DFT results

| Crystal | Space group | Theory | Result |
|---|---|---|---|
| Ta3Cu5 | #123 | EAM (force field) | elastic constant C11 175.5 GPa; elastic constant C12 51.60 GPa; elastic constant C13 135.2 GPa; elastic constant C33 200.8 GPa; elastic constant C44 96.60 GPa |
| Sr3Ir2CrO9 | Cmcm | PBE+U | formation energy from the elements -2.23 eV atom⁻¹ |